Compound & Symmetry & Method & Result \\
\hline
Cu6GaSi & Pmm2 & DFT-r2SCAN & states at the Fermi level 0.28 per eV per atom \\
Nb2Pd3 & I4/mmm & DFT-r2SCAN & elastic constant (C11) 318 GPa; elastic constant (C12) 102 GPa; elastic constant (C13) 157 GPa; elastic constant (C33) 286 GPa; elastic constant (C44) 104 GPa; elastic constant (C66) 26.5 GPa \\